Computed values

| Formula | Case | Method | Remark | Result |
|---|---|---|---|---|
| paratellurite (O₂Te) | Se_O center, using elemental reference phases for the atomic chemical potentials | rev-vdW-DF2 with HSE06 band edges | not checked against measurements | energy of defect formation with the Fermi level at the gap centre 3.18 eV; favored charge state for the Fermi level at the gap center 0.00 e |
| aqueous conversion of [Ga(C8H4O4)(H2O)4]⁺ (octahedral, singlet, ligand bound by 2 carboxyl O) to [Ga(C8H5O4)(OH)(H2O)4]⁺ (octahedral, singlet, ligand bound by 1 carboxyl O, protonated at carboxyl O) | balanced by liquid water; ligand, in any protonation state: phthalate | LC-ωPBE-D3(BJ)/SMD//B3LYP-D4 with no outer waters | not checked against measurements | change in standard Gibbs free energy at 25 °C 14.0 kJ/mol |
| reaction Rh(acac)(cod)* → Rh(acac)* + cod* on Rh(111) precovered with 0.6 acac per nm² | 1.57 nm² cell, acac: acetylacetonate, cod: 1,5-cyclooctadiene | r2SCAN+rVV10//rev-vdW-DF2 | the same calculation in rev-vdW-DF2 missed its lab check on clean surfaces' barriers; the clean surface's value is doubtful; DFT didn't follow the whole path; the slab's lower magnetic state isn't used | ETS(covered) − ETS(clean), both relative to the gas phase 0.49 eV |
| NH₂/NH-terminated β-Si₃N₄(0001) (6.0 NH₂ nm⁻², 6.0 NH nm⁻²) | band of the Si-N stretch of NH2 bonded to Si (mixed with the motion of the slab's own bonds; the lower in wavenumber of 2 such; one mode per cell) at the reacting site after the step Ru(chd)(CO)3 → Ru(chd)(CO)2* + CO (chd = 1,3-cyclohexadiene), 1.5 nm² per periodic cell | PBEsol | not checked against measurements; the product may have lower forms | integrated IR absorption intensity per cell, polarised along the surface normal 22 km/mol |